{"compound": "clean Mo(110)", "system": "surface Mo atom (bonded to 10 Mo, and to Cl and Al of the adsorbate; 0.1 Å above the adsorbate-free surface's top heavy atom) beside intact adsorbed AlCl3, coverage = 0.89/nm2", "method": "r2SCAN ΔSCF on r2SCAN+rVV10 geometries", "remark": "its lab check passed, but had no case like this; at best metastable, as a reacted form is lower", "core-level Mo 3d5/2 binding energy (from the Fermi level, calibrated to one measured line) [eV]": 227.89, "core-level Mo 3d5/2 binding-energy shift (relative to the substrate's own line) [eV]": 0.00, "initial-state part of the Mo 3d5/2 shift (relative to the substrate's own line) [eV]": 0.14, "final-state (screening) part of the Mo 3d5/2 shift (relative to the substrate's own line) [eV]": -0.14}